## BaSrRu2O6 [Amm2, No. 38], -2.4% biaxial strain in the (001) plane
MACE-MPA-0 (machine-learned potential) results
volume: 12.9 Å³ per atom

## InGaS2, ultrathin sheet, +2% biaxial strain in its plane
DFT (LDA) results
energy relative to the unstrained cell: 6.867 meV/atom
mean in-plane stress, positive in tension: 1.809 N/m

## TiZr2Al [R-3m, No. 166], +1.6% uniaxial strain along [11-20], other dimensions held
DFT-PBE results
density of states within about 0.4 eV of the Fermi level: 1.009 states/eV per atom
largest spin moment on one atom: 1.229 μB
energy relative to the unstrained cell: 2.416 meV/atom
uniaxial stress, positive in tension: 2.493 GPa

## HfSn3O8 [P-42m, No. 111]
DFT-PBEsol results
lowest optical phonon at the zone centre (negative if imaginary): -149.1 cm⁻¹
mean electronic relative permittivity: 5.264
long-wavelength refractive index (mean over directions): 2.294